DFT results

Formula; Method; Remark; Result
MoOF3* dissociation to MoF3* + O* at the (110) surface of molybdenum; rev-vdW-DF2; "the saddle has no imaginary mode on a rigid slab; an earlier saddle may be higher"; "stretched Mo-O bond length in the TS geometry (bond breaking) 2.86 angstrom; total net Bader charge of the adsorbed species in the TS geometry -1.72 e; zero-point energy contribution to the forward activation barrier -0.02 eV"
Mo(NH)(OH)Cl* → Mo(NH)Cl* + OH* on the Mo/N-terminated β-Mo2N(001) surface; rev-vdW-DF2; -; "stretched Mo-O bond length in the TS geometry (bond breaking) 3.05 angstrom; magnitude of the imaginary frequency at the transition state in the rigid-slab approximation 93 cm-1; total net Bader charge of the adsorbed species in the TS geometry -1.16 e; zero-point energy contribution to the forward activation barrier -0.04 eV"